Simulation summary

entrance complex for the RuH(PF3)4 + H2 abstraction channel of the gas-phase H + RuH2(PF3)4 reaction, spin multiplicity 2 by ωB97M-V//ωB97X-D3(BJ) (remark: not checked against measurements) → enthalpy relative to the separated reactants at 298 K -0.3 kJ/mol
pre-reactive complex in the gas-phase reaction of Al(C2H5)3 with CH3C(O)OH forming Al(CH3C(O)O)(C2H5)2 and C2H6, S = 0 by ωB97M-V//ωB97X-D3(BJ) (remark: not checked against measurements) → enthalpy relative to the separated reactants at 298 K -92.9 kJ/mol